DFT results

Sn3Te2S10 [C2/m] was studied in r2SCAN+rVV10, where its bulk modulus K equals 33 GPa. Within HSE06, Te15O32F24 [P1] is found to have a calculated band-gap energy of 3.11 eV. SbSiTe4 [P-3] was studied in r2SCAN+rVV10, where its crystallographic density Dx equals 5.63 g cm⁻³, its E_compound − E_competing phases equals 22 meV atom⁻¹, its cohesive energy (E_coh) equals 3.03 eV atom⁻¹ and its total density of states (TDOS) at EF equals 0.08 per eV per atom. HgZnAs4 [P1] was studied in r2SCAN+rVV10, where its atomic volume equals 24.9 Å3/atom.